Relaxed structures from a DFT study of the reaction N-Zr(NMe2)3* + N2H4 → N-Zr(NMe2)2(NHNH2)* + HNMe2 (co-reactant's ligand exchange; following N-H* + Zr(NMe2)4 → N-Zr(NMe2)3* + HNMe2; the grafted Zr is bonded to one NH and one NH2 of the surface) on β-Si3N4(0001) with 6.0 NH2 and 6.0 NH per nm²

They can include metastable forms, forms that only their symmetry keeps from distorting, and reference structures, such as a clean host or a free molecule. Many lattices were held, and may come from another functional. Learned potentials proposed many of the starting structures, and made any amorphous part.

A slab (6 C, 62 H, 72 N, 45 Si and 1 Zr atoms), relaxed in r2SCAN+rVV10 with the first 60 atoms held:
186
Lattice="13.1581 0 0 -6.5791 11.3953 0 0 0 27.5" pbc="T T F"
H 10.907 0.976 6
H 6.859 1.361 6
H 1.971 1.461 6
H 4.328 4.775 6
H 0.28 5.159 6
H 8.55 5.26 6
H -2.251 8.573 6
H 6.859 8.958 6
H 1.971 9.058 6
H 4.546 1.866 6.36
H -0.657 2.727 6.36
H 9.268 3.005 6.359
H -2.033 5.664 6.36
H 5.922 6.525 6.36
H 2.69 6.803 6.359
H 4.546 9.463 6.36
H -0.657 10.323 6.36
H -3.89 10.602 6.359
N 8.772 0 7.197
Si 10.487 0.212 7.197
Si 7.731 1.378 7.197
Si 1.52 2.207 7.197
N -0.203 2.392 7.197
N 4.609 2.426 7.197
N 8.752 2.779 7.197
N 2.193 3.798 7.197
Si 3.908 4.011 7.197
Si 1.152 5.177 7.197
Si 8.099 6.006 7.197
N -1.97 6.225 7.197
N 6.376 6.19 7.197
N 2.173 6.577 7.197
N -4.386 7.597 7.197
Si -2.672 7.809 7.197
Si 7.731 8.975 7.197
Si 1.52 9.804 7.197
N -0.203 9.989 7.197
N 4.609 10.023 7.197
N -4.406 10.375 7.197
N 4.386 0 8.649
N 10.985 1.02 8.649
N 1.97 1.372 8.649
N 6.782 1.406 8.649
Si 5.059 1.591 8.649
Si -1.152 2.42 8.649
Si 9.251 3.586 8.649
N -2.193 3.798 8.649
N 4.406 4.818 8.649
N 0.203 5.205 8.649
N 8.549 5.171 8.649
Si -1.52 5.39 8.649
Si 5.427 6.218 8.649
Si 2.672 7.384 8.649
N 4.386 7.597 8.649
N -2.173 8.617 8.649
N 1.97 8.969 8.649
N 6.782 9.003 8.649
Si 5.059 9.188 8.649
Si -1.152 10.017 8.649
Si -3.908 11.183 8.649
N 8.773 0 10.131
Si 10.494 0.2 10.1
Si 7.739 1.39 10.1
Si 1.507 2.209 10.1
N -0.218 2.392 10.095
N 4.615 2.414 10.092
N 8.761 2.792 10.094
N 2.191 3.799 10.132
Si 3.912 4 10.101
Si 1.157 5.19 10.107
Si 8.085 6.008 10.101
N -1.962 6.21 10.096
N 6.36 6.193 10.094
N 2.18 6.591 10.095
N -4.386 7.598 10.134
Si -2.665 7.797 10.102
Si 7.737 8.988 10.103
Si 1.505 9.805 10.099
N -0.22 9.989 10.094
N 4.618 10.011 10.095
N -4.399 10.389 10.094
N 4.385 0.002 11.646
N 10.992 1.005 11.552
N 1.954 1.376 11.551
N 6.793 1.419 11.55
Si 5.074 1.59 11.553
Si -1.158 2.408 11.557
Si 9.246 3.601 11.555
N 4.411 4.804 11.55
N 0.217 5.22 11.565
N 8.534 5.176 11.554
Si -1.502 5.384 11.558
Si 5.413 6.208 11.555
Si 2.664 7.398 11.558
N 4.383 7.599 11.649
N -2.167 8.598 11.557
N 1.949 8.972 11.552
N 6.792 9.019 11.558
Si 5.072 9.186 11.558
Si -1.165 10.007 11.555
Si -3.912 11.198 11.555
N -2.191 3.796 11.654
N -0.144 2.417 12.942
N 4.578 2.461 12.935
N 8.746 2.729 12.936
N -2.033 6.242 12.944
N 6.42 6.218 12.934
N 2.174 6.525 12.944
N -0.162 10.018 12.937
N 4.556 10.054 12.939
N -4.403 10.32 12.937
Si 10.463 0.23 13.008
Si 7.715 1.368 13.015
Si 1.558 2.212 13.014
Si 3.909 4.031 13.02
Si 1.144 5.16 13.043
Si 8.111 6.009 13.014
Si -2.684 7.825 13.02
Si 7.721 8.96 13.02
Si 1.531 9.812 13.008
N 8.763 0.005 13.168
N 2.204 3.801 13.181
N 8.77 7.597 13.186
H 4.155 1.831 13.618
H 9.507 2.667 13.615
H -0.474 3.117 13.609
H -2.512 5.612 13.592
H 2.947 6.469 13.61
H 6.074 6.885 13.625
H 4.123 9.421 13.614
H -3.64 10.267 13.614
H -0.5 10.698 13.619
H -0.617 5.754 14.346
N 10.89 1.161 14.399
N 6.72 1.293 14.426
N 2.157 1.383 14.404
N 4.331 4.933 14.421
N 8.673 5.168 14.42
N -2.239 8.731 14.423
N 6.717 8.894 14.427
N 2.104 8.978 14.405
H 11.868 1.4 14.482
H 8.354 4.214 14.533
N 0.184 5.125 14.472
H 1.807 8.016 14.497
H 6.041 9.638 14.543
H 1.863 0.428 14.557
H 6.052 2.038 14.567
H 5.299 5.127 14.624
H -1.253 8.92 14.553
H 3.766 4.768 15.246
H 10.523 0.811 15.275
H 7.221 1.077 15.278
H 2.166 1.917 15.264
H 8.576 5.696 15.278
H -2.664 8.399 15.28
H 7.218 8.712 15.287
H 2.01 9.487 15.274
H 0.033 1.313 15.873
H 3.573 6.949 16.219
H -2.112 4.85 16.287
H 1.841 7.243 16.448
Zr 0.596 4.737 16.474
H -2.606 6.503 16.634
C 0.043 1.473 16.95
C 2.721 6.758 16.891
N 2.467 5.343 17.088
C -2.09 5.628 17.067
N 0.419 2.829 17.264
H 4.499 4.793 17.343
H 0.756 0.75 17.381
H 12.206 1.218 17.352
N -0.735 5.939 17.469
C 3.518 4.691 17.836
H 2.919 7.268 17.848
H 3.307 3.624 17.94
H -2.702 5.259 17.908
H -1.127 7.872 18.228
C -0.666 6.914 18.525
C 0.511 3.001 18.71
H 3.625 5.122 18.846
H 0.375 7.114 18.793
H 0.787 4.031 18.977
H 1.282 2.344 19.142
H -0.443 2.779 19.215
H -1.19 6.575 19.435

A slab (4 C, 59 H, 73 N, 45 Si and 1 Zr atoms), relaxed in r2SCAN+rVV10 with the first 60 atoms held:
182
Lattice="13.1581 0 0 -6.5791 11.3953 0 0 0 27.5" pbc="T T F"
H 10.907 0.976 6
H 6.859 1.361 6
H 1.971 1.461 6
H 4.328 4.775 6
H 0.28 5.159 6
H 8.55 5.26 6
H -2.251 8.573 6
H 6.859 8.958 6
H 1.971 9.058 6
H 4.546 1.866 6.36
H -0.657 2.727 6.36
H 9.268 3.005 6.359
H -2.033 5.664 6.36
H 5.922 6.525 6.36
H 2.69 6.803 6.359
H 4.546 9.463 6.36
H -0.657 10.323 6.36
H -3.89 10.602 6.359
N 8.772 0 7.197
Si 10.487 0.212 7.197
Si 7.731 1.378 7.197
Si 1.52 2.207 7.197
N -0.203 2.392 7.197
N 4.609 2.426 7.197
N 8.752 2.779 7.197
N 2.193 3.798 7.197
Si 3.908 4.011 7.197
Si 1.152 5.177 7.197
Si 8.099 6.006 7.197
N -1.97 6.225 7.197
N 6.376 6.19 7.197
N 2.173 6.577 7.197
N -4.386 7.597 7.197
Si -2.672 7.809 7.197
Si 7.731 8.975 7.197
Si 1.52 9.804 7.197
N -0.203 9.989 7.197
N 4.609 10.023 7.197
N -4.406 10.375 7.197
N 4.386 0 8.649
N 10.985 1.02 8.649
N 1.97 1.372 8.649
N 6.782 1.406 8.649
Si 5.059 1.591 8.649
Si -1.152 2.42 8.649
Si 9.251 3.586 8.649
N -2.193 3.798 8.649
N 4.406 4.818 8.649
N 0.203 5.205 8.649
N 8.549 5.171 8.649
Si -1.52 5.39 8.649
Si 5.427 6.218 8.649
Si 2.672 7.384 8.649
N 4.386 7.597 8.649
N -2.173 8.617 8.649
N 1.97 8.969 8.649
N 6.782 9.003 8.649
Si 5.059 9.188 8.649
Si -1.152 10.017 8.649
Si -3.908 11.183 8.649
Si 10.491 0.196 10.097
Si 7.74 1.389 10.098
Si 1.508 2.212 10.096
N -0.217 2.389 10.089
N 4.616 2.413 10.098
N 8.757 2.794 10.094
N 2.194 3.799 10.138
Si 3.914 4.001 10.104
Si 1.158 5.191 10.105
Si 8.085 6.009 10.101
N -1.959 6.213 10.097
N 6.359 6.189 10.094
N 2.182 6.59 10.094
N -4.386 7.599 10.129
Si -2.664 7.797 10.103
Si 7.738 8.988 10.104
Si 1.505 9.804 10.101
N -0.219 9.989 10.094
N 4.619 10.009 10.095
N -4.399 10.393 10.099
N 2.192 11.394 10.125
N 10.985 1.002 11.547
Si -1.177 2.409 11.535
N 1.96 1.381 11.553
N 6.797 1.411 11.551
Si 5.078 1.585 11.556
Si 9.244 3.609 11.553
N -2.195 3.803 11.642
N 4.405 4.804 11.558
N 0.221 5.211 11.557
N 8.533 5.181 11.556
Si -1.497 5.39 11.561
Si 5.417 6.209 11.557
Si 2.666 7.399 11.557
N 4.386 7.598 11.649
N -2.171 8.604 11.556
N 1.954 8.973 11.553
N 6.799 9.023 11.56
Si 5.079 9.184 11.557
Si -1.162 10.004 11.556
Si -3.91 11.198 11.562
N 4.387 0 11.652
N -0.174 2.41 12.912
N 4.57 2.462 12.931
N 8.752 2.729 12.932
N 6.43 6.233 12.933
N -2.001 6.26 12.941
N 2.166 6.528 12.938
N -0.154 10.014 12.936
N 4.572 10.052 12.939
Si 10.485 0.227 13.014
Si 7.739 1.356 13.002
Si 1.515 2.22 12.991
Si 3.91 4.038 13.032
Si 1.123 5.178 13.049
Si 8.125 6.019 13.018
Si -2.673 7.828 13.025
Si 7.726 8.973 13.027
Si 1.54 9.801 13.017
N -4.418 10.352 12.956
N 2.197 3.796 13.219
N -4.38 7.611 13.182
N 2.2 11.389 13.168
H 9.514 2.673 13.611
H -0.54 3.076 13.593
H 2.915 6.49 13.631
H 6.095 6.922 13.608
H 4.151 9.421 13.623
H -0.508 10.671 13.632
H 4.419 1.871 13.743
H -2.373 5.631 13.652
H -3.674 10.317 13.655
N 10.88 1.133 14.422
N 6.746 1.306 14.423
N 4.357 4.939 14.423
N 8.686 5.184 14.424
N -2.235 8.733 14.433
N 6.725 8.893 14.433
N 2.098 8.973 14.426
N 0.273 5.015 14.507
H 5.325 5.216 14.514
N 1.765 1.535 14.578
H 6.193 2.137 14.582
H 8.385 4.227 14.551
H 1.773 8.026 14.567
H -1.247 8.896 14.578
H 6.046 9.629 14.572
H 1.318 0.63 14.702
H 11.824 1.407 14.661
H -0.411 5.724 14.745
H 2.73 1.479 14.932
H 10.366 0.853 15.247
H 7.262 1.059 15.259
H 3.95 4.596 15.295
H 8.62 5.713 15.284
H -2.672 8.395 15.282
H 7.212 8.668 15.29
H 2.05 9.509 15.282
Zr 1.115 3.62 15.894
H 4.957 2.682 16.001
N 4.067 2.208 16.155
H 2.119 6.363 16.198
N 3.087 3.153 16.61
H -1.726 4.104 16.564
N -0.399 2.483 16.721
H 10.637 2.53 16.676
H 4.237 1.502 16.871
H 12.12 0.476 16.968
C -1.661 3.118 17.035
H 0.71 0.748 17.116
C -0.271 1.183 17.333
C 1.873 6.216 17.256
N 1.128 4.992 17.449
H 3.411 3.626 17.451
H 1.302 7.101 17.592
H 2.826 6.219 17.817
H -1.791 3.256 18.123
H -0.379 1.231 18.43
C 0.863 4.757 18.845
H 0.316 3.821 18.979
H 0.267 5.572 19.292
H 1.794 4.688 19.439

A slab (4 C, 59 H, 73 N, 45 Si and 1 Zr atoms), relaxed in r2SCAN+rVV10 with the first 60 atoms held:
182
Lattice="13.1581 0 0 -6.5791 11.3953 0 0 0 27.5" pbc="T T F"
H 10.907 0.976 6
H 6.859 1.361 6
H 1.971 1.461 6
H 4.328 4.775 6
H 0.28 5.159 6
H 8.55 5.26 6
H -2.251 8.573 6
H 6.859 8.958 6
H 1.971 9.058 6
H 4.546 1.866 6.36
H -0.657 2.727 6.36
H 9.268 3.005 6.359
H -2.033 5.664 6.36
H 5.922 6.525 6.36
H 2.69 6.803 6.359
H 4.546 9.463 6.36
H -0.657 10.323 6.36
H -3.89 10.602 6.359
N 8.772 0 7.197
Si 10.487 0.212 7.197
Si 7.731 1.378 7.197
Si 1.52 2.207 7.197
N -0.203 2.392 7.197
N 4.609 2.426 7.197
N 8.752 2.779 7.197
N 2.193 3.798 7.197
Si 3.908 4.011 7.197
Si 1.152 5.177 7.197
Si 8.099 6.006 7.197
N -1.97 6.225 7.197
N 6.376 6.19 7.197
N 2.173 6.577 7.197
N -4.386 7.597 7.197
Si -2.672 7.809 7.197
Si 7.731 8.975 7.197
Si 1.52 9.804 7.197
N -0.203 9.989 7.197
N 4.609 10.023 7.197
N -4.406 10.375 7.197
N 4.386 0 8.649
N 10.985 1.02 8.649
N 1.97 1.372 8.649
N 6.782 1.406 8.649
Si 5.059 1.591 8.649
Si -1.152 2.42 8.649
Si 9.251 3.586 8.649
N -2.193 3.798 8.649
N 4.406 4.818 8.649
N 0.203 5.205 8.649
N 8.549 5.171 8.649
Si -1.52 5.39 8.649
Si 5.427 6.218 8.649
Si 2.672 7.384 8.649
N 4.386 7.597 8.649
N -2.173 8.617 8.649
N 1.97 8.969 8.649
N 6.782 9.003 8.649
Si 5.059 9.188 8.649
Si -1.152 10.017 8.649
Si -3.908 11.183 8.649
N 8.772 -0.001 10.127
Si 10.492 0.199 10.1
Si 7.74 1.389 10.102
Si 1.506 2.214 10.088
N -0.218 2.39 10.09
N 4.615 2.414 10.099
N 8.757 2.795 10.096
N 2.194 3.8 10.139
Si 3.915 4.004 10.108
Si 1.158 5.193 10.109
Si 8.084 6.008 10.101
N -1.956 6.211 10.1
N 6.358 6.188 10.093
N 2.181 6.593 10.096
N -4.386 7.598 10.13
Si -2.664 7.795 10.103
Si 7.738 8.987 10.102
Si 1.508 9.804 10.102
N -0.216 9.986 10.092
N 4.619 10.012 10.094
N -4.396 10.386 10.092
N 1.966 1.373 11.53
Si 5.077 1.578 11.55
Si -1.174 2.411 11.542
Si -3.902 11.19 11.549
N 10.983 1.006 11.552
N 6.797 1.409 11.558
Si 9.246 3.611 11.555
N -2.193 3.804 11.647
N 4.403 4.806 11.565
N 0.226 5.209 11.565
N 8.535 5.183 11.556
Si -1.491 5.39 11.566
Si 5.415 6.213 11.554
Si 2.667 7.401 11.56
N 4.386 7.604 11.647
N -2.167 8.598 11.556
N 1.953 8.976 11.558
N 6.799 9.03 11.558
Si 5.077 9.191 11.558
Si -1.158 9.997 11.551
N -2.186 11.386 11.638
N -0.161 2.412 12.913
N 4.555 2.442 12.924
N 8.744 2.739 12.937
N -1.989 6.26 12.949
N 6.438 6.264 12.921
N 2.175 6.523 12.94
N -0.155 10.013 12.935
N 4.563 10.06 12.938
N -4.401 10.342 12.943
Si 10.478 0.238 13.024
Si 7.729 1.371 13.019
Si 1.528 2.211 12.96
Si 3.924 4.027 13.047
Si 8.13 6.023 13.018
Si -2.666 7.825 13.026
Si 7.732 8.974 13.02
Si 1.54 9.807 13.022
Si 1.129 5.175 13.061
N 8.768 0.004 13.183
N 2.207 3.782 13.222
N -4.373 7.613 13.179
H 9.5 2.695 13.623
H -0.5 3.091 13.598
H 2.912 6.5 13.645
H 6.119 6.977 13.58
H 4.148 9.426 13.623
H -3.647 10.284 13.628
H -0.54 10.63 13.646
H -2.345 5.634 13.67
H 4.709 1.913 13.773
H 5.359 5.304 14.328
N 10.883 1.145 14.427
N 4.427 4.916 14.421
N 8.678 5.192 14.428
N -2.235 8.737 14.435
N 6.728 8.901 14.422
N 2.095 8.979 14.428
N 1.782 1.45 14.518
N 6.741 1.37 14.458
N 0.329 4.985 14.538
H 1.178 0.639 14.633
H 8.362 4.241 14.56
H 1.766 8.036 14.588
H -1.246 8.859 14.609
H 6.043 9.631 14.561
H 2.726 1.126 14.699
H 11.825 1.434 14.656
H 6.4 2.279 14.757
H -0.348 5.682 14.824
H 7.209 0.933 15.244
H 10.365 0.897 15.259
H 4.354 4.441 15.32
H 8.59 5.724 15.284
H -2.704 8.414 15.272
H 7.199 8.66 15.284
H 2.1 9.518 15.284
Zr 1.373 3.589 15.841
H 3.8 2.117 15.975
H 2.349 6.459 16.087
N 3.277 2.835 16.471
H -1.42 4.162 16.595
N -0.154 2.487 16.703
H 10.884 2.62 16.725
H 12.277 0.505 16.925
H 0.882 0.704 17.075
C -1.379 3.172 17.06
C 2.057 6.331 17.133
N 4.301 3.586 17.188
C -0.081 1.173 17.294
N 1.55 4.997 17.366
H 1.306 7.105 17.377
H 3.788 4.356 17.613
H 2.951 6.553 17.746
H 4.608 3.013 17.975
H -1.47 3.308 18.152
H -0.186 1.213 18.392
C 1.292 4.763 18.767
H 0.91 3.75 18.922
H 0.55 5.474 19.17
H 2.201 4.877 19.386

A slab (4 C, 59 H, 73 N, 45 Si and 1 Zr atoms), relaxed in r2SCAN+rVV10 with the first 60 atoms held:
182
Lattice="13.1581 0 0 -6.5791 11.3953 0 0 0 27.5" pbc="T T F"
H 10.907 0.976 6
H 6.859 1.361 6
H 1.971 1.461 6
H 4.328 4.775 6
H 0.28 5.159 6
H 8.55 5.26 6
H -2.251 8.573 6
H 6.859 8.958 6
H 1.971 9.058 6
H 4.546 1.866 6.36
H -0.657 2.727 6.36
H 9.268 3.005 6.359
H -2.033 5.664 6.36
H 5.922 6.525 6.36
H 2.69 6.803 6.359
H 4.546 9.463 6.36
H -0.657 10.323 6.36
H -3.89 10.602 6.359
N 8.772 0 7.197
Si 10.487 0.212 7.197
Si 7.731 1.378 7.197
Si 1.52 2.207 7.197
N -0.203 2.392 7.197
N 4.609 2.426 7.197
N 8.752 2.779 7.197
N 2.193 3.798 7.197
Si 3.908 4.011 7.197
Si 1.152 5.177 7.197
Si 8.099 6.006 7.197
N -1.97 6.225 7.197
N 6.376 6.19 7.197
N 2.173 6.577 7.197
N -4.386 7.597 7.197
Si -2.672 7.809 7.197
Si 7.731 8.975 7.197
Si 1.52 9.804 7.197
N -0.203 9.989 7.197
N 4.609 10.023 7.197
N -4.406 10.375 7.197
N 4.386 0 8.649
N 10.985 1.02 8.649
N 1.97 1.372 8.649
N 6.782 1.406 8.649
Si 5.059 1.591 8.649
Si -1.152 2.42 8.649
Si 9.251 3.586 8.649
N -2.193 3.798 8.649
N 4.406 4.818 8.649
N 0.203 5.205 8.649
N 8.549 5.171 8.649
Si -1.52 5.39 8.649
Si 5.427 6.218 8.649
Si 2.672 7.384 8.649
N 4.386 7.597 8.649
N -2.173 8.617 8.649
N 1.97 8.969 8.649
N 6.782 9.003 8.649
Si 5.059 9.188 8.649
Si -1.152 10.017 8.649
Si -3.908 11.183 8.649
N 8.772 -0.001 10.127
Si 10.492 0.199 10.1
Si 7.74 1.389 10.102
Si 1.506 2.214 10.088
N -0.218 2.39 10.09
N 4.615 2.414 10.099
N 8.758 2.795 10.096
N 2.194 3.8 10.139
Si 3.915 4.005 10.108
Si 1.158 5.193 10.108
Si 8.084 6.008 10.101
N -1.957 6.211 10.099
N 6.359 6.189 10.092
N 2.182 6.593 10.096
N -4.387 7.598 10.129
Si -2.664 7.795 10.103
Si 7.737 8.987 10.102
Si 1.508 9.804 10.102
N -0.216 9.986 10.092
N 4.619 10.011 10.094
N -4.396 10.386 10.092
N 1.968 1.373 11.53
Si 5.078 1.578 11.55
Si -1.174 2.41 11.542
Si -3.902 11.191 11.549
N 10.982 1.006 11.552
N 6.797 1.409 11.558
Si 9.245 3.611 11.556
N -2.193 3.803 11.648
N 4.403 4.807 11.565
N 0.226 5.209 11.564
N 8.535 5.183 11.556
Si -1.492 5.389 11.566
Si 5.415 6.213 11.554
Si 2.666 7.4 11.561
N 4.386 7.603 11.647
N -2.167 8.598 11.555
N 1.953 8.976 11.558
N 6.799 9.03 11.558
Si 5.077 9.19 11.558
Si -1.158 9.997 11.551
N -2.186 11.386 11.638
N -0.161 2.412 12.914
N 4.555 2.441 12.925
N 8.743 2.739 12.938
N -1.989 6.261 12.948
N 6.439 6.265 12.92
N 2.173 6.523 12.94
N -0.155 10.011 12.935
N 4.563 10.06 12.939
N -4.401 10.343 12.943
Si 10.477 0.237 13.023
Si 7.729 1.37 13.019
Si 1.529 2.211 12.96
Si 3.925 4.027 13.048
Si 8.13 6.024 13.017
Si -2.666 7.825 13.025
Si 7.732 8.975 13.02
Si 1.54 9.806 13.022
Si 1.128 5.174 13.061
N 8.768 0.003 13.182
N 2.207 3.783 13.223
N -4.373 7.614 13.179
H 9.499 2.694 13.623
H -0.496 3.097 13.595
H 2.915 6.495 13.641
H 6.119 6.978 13.579
H 4.146 9.426 13.622
H -3.647 10.286 13.628
H -2.343 5.635 13.671
H -0.545 10.618 13.651
H 4.717 1.915 13.775
H 5.364 5.304 14.32
N 10.884 1.147 14.425
N 4.432 4.917 14.418
N 8.677 5.193 14.427
N -2.237 8.736 14.435
N 6.728 8.902 14.422
N 2.095 8.978 14.429
N 6.742 1.367 14.46
N 1.785 1.452 14.519
N 0.322 4.978 14.533
H 1.183 0.64 14.636
H 11.828 1.435 14.642
H 8.361 4.243 14.562
H 1.771 8.033 14.586
H -1.249 8.844 14.622
H 6.043 9.633 14.559
H 2.729 1.129 14.698
H 6.412 2.276 14.769
H -0.352 5.675 14.825
H 7.206 0.914 15.239
H 10.379 0.89 15.263
H 4.362 4.452 15.323
H 8.594 5.727 15.283
H -2.724 8.425 15.267
H 7.199 8.664 15.285
H 2.097 9.516 15.285
Zr 1.382 3.594 15.84
H 3.818 2.132 15.969
H 2.425 6.416 16.031
N 3.286 2.841 16.469
N -0.131 2.497 16.724
H 10.907 2.665 16.703
H -1.368 4.197 16.67
H 12.297 0.512 16.918
H 0.901 0.709 17.072
C -1.355 3.184 17.085
C 2.087 6.339 17.069
N 4.303 3.608 17.182
H 1.329 7.127 17.24
C -0.062 1.176 17.297
N 1.565 5.019 17.346
H 3.772 4.351 17.634
H 2.953 6.589 17.709
H 4.647 3.028 17.948
H -1.467 3.268 18.18
H -0.167 1.201 18.395
C 1.249 4.851 18.744
H 0.874 3.842 18.931
H 0.481 5.57 19.08
H 2.129 5.01 19.394

A slab (4 C, 59 H, 73 N, 45 Si and 1 Zr atoms), relaxed in r2SCAN+rVV10 with the first 60 atoms held:
182
Lattice="13.1581 0 0 -6.5791 11.3953 0 0 0 27.5" pbc="T T F"
H 10.907 0.976 6
H 6.859 1.361 6
H 1.971 1.461 6
H 4.328 4.775 6
H 0.28 5.159 6
H 8.55 5.26 6
H -2.251 8.573 6
H 6.859 8.958 6
H 1.971 9.058 6
H 4.546 1.866 6.36
H -0.657 2.727 6.36
H 9.268 3.005 6.359
H -2.033 5.664 6.36
H 5.922 6.525 6.36
H 2.69 6.803 6.359
H 4.546 9.463 6.36
H -0.657 10.323 6.36
H -3.89 10.602 6.359
N 8.772 0 7.197
Si 10.487 0.212 7.197
Si 7.731 1.378 7.197
Si 1.52 2.207 7.197
N -0.203 2.392 7.197
N 4.609 2.426 7.197
N 8.752 2.779 7.197
N 2.193 3.798 7.197
Si 3.908 4.011 7.197
Si 1.152 5.177 7.197
Si 8.099 6.006 7.197
N -1.97 6.225 7.197
N 6.376 6.19 7.197
N 2.173 6.577 7.197
N -4.386 7.597 7.197
Si -2.672 7.809 7.197
Si 7.731 8.975 7.197
Si 1.52 9.804 7.197
N -0.203 9.989 7.197
N 4.609 10.023 7.197
N -4.406 10.375 7.197
N 4.386 0 8.649
N 10.985 1.02 8.649
N 1.97 1.372 8.649
N 6.782 1.406 8.649
Si 5.059 1.591 8.649
Si -1.152 2.42 8.649
Si 9.251 3.586 8.649
N -2.193 3.798 8.649
N 4.406 4.818 8.649
N 0.203 5.205 8.649
N 8.549 5.171 8.649
Si -1.52 5.39 8.649
Si 5.427 6.218 8.649
Si 2.672 7.384 8.649
N 4.386 7.597 8.649
N -2.173 8.617 8.649
N 1.97 8.969 8.649
N 6.782 9.003 8.649
Si 5.059 9.188 8.649
Si -1.152 10.017 8.649
Si -3.908 11.183 8.649
Si 10.491 0.196 10.097
Si 7.74 1.389 10.098
Si 1.508 2.212 10.096
N -0.217 2.389 10.088
N 4.616 2.413 10.098
N 8.757 2.794 10.094
N 2.194 3.799 10.138
Si 3.914 4.001 10.104
Si 1.158 5.191 10.106
Si 8.084 6.009 10.101
N -1.958 6.213 10.096
N 6.359 6.189 10.094
N 2.182 6.59 10.095
N -4.386 7.599 10.13
Si -2.664 7.797 10.103
Si 7.738 8.988 10.104
Si 1.505 9.803 10.101
N -0.219 9.989 10.094
N 4.619 10.008 10.095
N -4.399 10.392 10.099
N 2.192 11.394 10.125
N 10.984 1.002 11.546
Si -1.178 2.408 11.534
N 1.961 1.381 11.552
N 6.797 1.412 11.551
Si 5.078 1.585 11.555
Si 9.244 3.609 11.553
N -2.195 3.803 11.641
N 4.405 4.804 11.558
N 0.22 5.212 11.558
N 8.533 5.181 11.555
Si -1.497 5.389 11.561
Si 5.416 6.209 11.558
Si 2.666 7.399 11.558
N 4.386 7.598 11.65
N -2.171 8.603 11.557
N 1.954 8.973 11.554
N 6.799 9.023 11.56
Si 5.078 9.184 11.558
Si -1.161 10.004 11.556
Si -3.91 11.198 11.562
N 4.388 0 11.652
N -0.175 2.41 12.91
N 4.569 2.462 12.931
N 8.752 2.73 12.932
N 6.43 6.233 12.933
N -2.002 6.258 12.941
N 2.164 6.528 12.94
N -0.154 10.016 12.936
N 4.573 10.053 12.939
Si 10.486 0.229 13.015
Si 7.739 1.358 13.002
Si 1.514 2.22 12.989
Si 3.91 4.038 13.033
Si 8.125 6.019 13.018
Si -2.673 7.827 13.025
Si 7.727 8.973 13.027
Si 1.541 9.803 13.017
N -4.417 10.352 12.957
Si 1.122 5.178 13.05
N 2.197 3.795 13.216
N -4.38 7.61 13.181
N 2.2 11.391 13.168
H 9.515 2.674 13.61
H -0.541 3.077 13.589
H -2.379 5.629 13.65
H 2.914 6.49 13.633
H 6.095 6.923 13.608
H 4.15 9.423 13.623
H -0.506 10.675 13.631
H 4.414 1.869 13.741
H -3.674 10.316 13.656
N 10.878 1.136 14.422
N 6.747 1.308 14.423
N 4.356 4.938 14.423
N 8.684 5.184 14.424
N -2.232 8.73 14.434
N 6.725 8.891 14.433
N 2.1 8.976 14.425
H 8.382 4.228 14.549
N 0.273 5.009 14.509
H 5.323 5.216 14.517
N 1.761 1.533 14.576
H 6.191 2.138 14.579
H 1.775 8.03 14.572
H -1.244 8.898 14.569
H 6.047 9.628 14.573
H 1.316 0.628 14.696
H 11.82 1.412 14.667
H -0.42 5.71 14.747
H 2.726 1.479 14.935
H 10.359 0.862 15.245
H 7.262 1.066 15.261
H 3.942 4.604 15.295
H 8.61 5.713 15.283
H -2.654 8.376 15.285
H 7.216 8.669 15.289
H 2.062 9.515 15.281
Zr 1.102 3.603 15.89
H 4.94 2.685 15.982
N 4.057 2.204 16.152
H 2.047 6.391 16.205
N 3.074 3.145 16.61
H -1.749 4.08 16.589
N -0.411 2.465 16.725
H 10.624 2.501 16.709
H 4.241 1.504 16.869
H 12.125 0.449 16.958
H 0.711 0.738 17.116
C -1.672 3.093 17.058
C -0.275 1.162 17.33
C 1.86 6.202 17.267
H 3.402 3.622 17.448
N 1.122 4.972 17.45
H 1.311 7.071 17.672
H 2.843 6.181 17.776
H -1.787 3.228 18.148
H -0.388 1.204 18.427
C 0.912 4.696 18.848
H 0.359 3.763 18.976
H 0.347 5.504 19.344
H 1.866 4.597 19.4
